Simulation summary

| formula | space group | system | theory | DOS near E_F (about ±0.4 eV) [states/eV per atom] |
|---|---|---|---|---|
| rhombohedral Ta6VC7 (tantalum vanadium carbide) | R-3m | W_Ta (site 1 of 3), dopant: W, 16.7% | HSE06 | 0.298 |